Simulation summary

When MoOCl4 adsorbed on a full inhibitor layer of acetic acid (bound by AcOH → C2H3O2* + ½ H2; 5.6 per nm²), less one molecule per cell, on bare TiN(100) (1.78 nm² cell) is calculated with transition-state theory on optB88-vdW//r2SCAN+rVV10 (remark: not checked against measurements; with estimated vibrations), the activation energy of non-dissociative desorption at 400 °C (Arrhenius) is 3.46 eV, the log10(k$_{des}$/s⁻¹) for molecular desorption at 250 °C is -14.5, the log10(k$_{des}$/s⁻¹) for molecular desorption at 400 °C is -7.0 and the log10(k$_{des}$/s⁻¹) for molecular desorption at 550 °C is -2.3.
When an In atom (with a share of the trapped electrons; neighbours O at 2.11, 2.20, 2.27 and 2.41 Å; nearest metal In at 2.93 Å; 3.32 Å from the defect) at interstitial H (charge -1; as a hydroxyl; nearest metals Ga at 2.5 Å, In at 2.6 Å, Ga at 2.8 Å, In at 3.2 Å and In at 3.3 Å) in In-Ga-O in the amorphous phase (In:Ga at. ratio 1:1) is calculated with r2SCAN ΔSCF (remark: not checked against measurements; a learned potential made the glass; metals trap two of the electrons, and in HSE06 such forms are almost never as stable as charge +1; without the cell's charged background, about 0.2 eV higher per unit of positive charge), the In 3d BE shift vs. mean In BE of the defect-free film is -0.30 eV.
When the reaction B-O + HCl → B-Cl + H-O of one molecule with one B-O bond in BPSG with an atomic ratio B:P:Si = 3:2:14 (modeled as Si$_{28}$B$_{6}$P$_{4}$O$_{75}$) (mean value for 3 representative bonds) is calculated with PBE0-D3(BJ) on r2SCAN+rVV10 geometries (remark: barely checked against measurements; the glass is a bond-switching model; probably about 0.2 eV too low, to judge by coupled cluster on molecules; at some sites the attacked bond doesn't fully break), the reaction barrier measured from the free molecule and the empty glass is 1.46 eV and the reaction barrier measured from the molecule's most stable state beside the bond is 1.57 eV.
When the gas-phase dissociation CuH(acac) → Cu(acac) + H (acac: acetylacetonato) is calculated with ωB97M-V//ωB97X-D3(BJ) (remark: not checked against measurements; the double hybrid and the other functionals disagree), the BDE(0 K) is 1.87 eV.
We ran r2SCAN on r2SCAN+rVV10 geometries on a freestanding (001)-oriented Hf$_{0.5}$Zr$_{0.5}$O$_{2}$ thin film 6 cation layers thick, cut from the ferroelectric orthorhombic Pca2_1 phase (alternating hafnium and zirconium planes, polar c axis, 2 HF taken up for every 26 Å² of each face, faces designated by the polarization as cut) (remark: not checked against measurements; the film left that phase as it relaxed, and what it became depends on the search) and found that its slab energy in excess of the bulk crystal and free HF at 0 K, divided by the total area of both surfaces is -1.143 J m⁻² and its E$_{form}$ from bulk monoclinic P21/c and free molecular HF at 0 K is -259.1 meV per cation.
We ran r2SCAN+rVV10 on one Ne atom in amorphous HfO2 (remark: not checked against measurements; a learned potential made the glass; in some cells a structure isn't fully relaxed) and found that its solution energy at the most stable site (relative to the free gas, negative if bound, median of 5 cells) is 0.35 eV and its zero-point-corrected solution energy at the lowest-energy site (gas-phase reference, negative when bound, median over 5 cells) is 0.39 eV.
When barium interstitial in methylated silica glass (SiCOH) with two methyls per three silicon atoms (defect charge +1, energetically preferred site of each cell, arithmetic mean over cells) is calculated with DFT-r2SCAN (remark: the glass is a bond-switching model), the Bader charge of Ba is 1.20 e and the net spin moment is 1 μB.
We ran r2SCAN-D4//ωB97X-D3(BJ) on the dissociative (e,2e) reaction of gas-phase CH$_{2}$(SiH$_{3}$)$_{2}$ leading to atomic H and rearranged SiH$_{3}$CHSiH$_{3}$⁺ (parent molecule: 1,3-disilapropane) (remark: not checked against measurements) and found that its E$_{th}$ (thermochemical, 0 K) is 10.41 eV.